Calculated properties

Within transition-state theory on PBEsol, a single Co adatom on Ta(110) with 0.25 ML Cr substituted into the top layer (remark: not checked against measurements; functionals disagree on its spin; the added element's arrangement is assumed; the prefactor is assumed, and may be tenfold off) is found to have a kex per path, adatom ↔ surface atom (T = 25 °C) of 9.4e+06 s⁻¹, a kex per path, adatom ↔ surface atom (T = 100 °C) of 1.2e+08 s⁻¹, a kex per path, adatom ↔ surface atom (T = 250 °C) of 2.1e+09 s⁻¹ and a kex per path, adatom ↔ surface atom (T = 400 °C) of 1e+10 s⁻¹.

a single Co adatom on Cu(100) with Ag in a quarter of its top layer was studied in transition-state theory on r²SCAN+rVV10 (remark: not checked against measurements; the added element's arrangement is assumed; the prefactor is assumed, and may be tenfold off), where its kex per path, adatom ↔ surface atom (T = 25 °C) equals 1200 s⁻¹, its kex per path, adatom ↔ surface atom (T = 100 °C) equals 110000 s⁻¹, its kex per path, adatom ↔ surface atom (T = 250 °C) equals 2.1e+07 s⁻¹ and its kex per path, adatom ↔ surface atom (T = 400 °C) equals 3.9e+08 s⁻¹.

Within transition-state theory on RPBE with r²SCAN+rVV10's prefactor, a single Co adatom on Al(111) with 0.25 ML Ga substituted into the top layer (remark: not checked against measurements; the adatom is metastable, as it's lower once it enters or rearranges the surface; functionals disagree on its spin; the added element's arrangement is assumed; the prefactor is assumed, and may be tenfold off; only a scale, as the barrier is under 3 kT) is found to have a kex per path, adatom ↔ surface atom (T = 400 °C) of 2.9e+11 s⁻¹.

a single Ir adatom on the Ag(110) surface was studied in transition-state theory on RPBE with r²SCAN+rVV10's prefactor (remark: the same calculation in r2SCAN+rVV10 missed its lab check on barriers; the adatom is metastable, as it's lower once it enters or rearranges the surface; functionals disagree on its spin; the prefactor is assumed, and may be tenfold off), where its kex per path, adatom ↔ surface atom (T = 25 °C) equals 4.2e+09 s⁻¹, its kex per path, adatom ↔ surface atom (T = 100 °C) equals 1.6e+10 s⁻¹ and its kex per path, adatom ↔ surface atom (T = 250 °C) equals 7.5e+10 s⁻¹.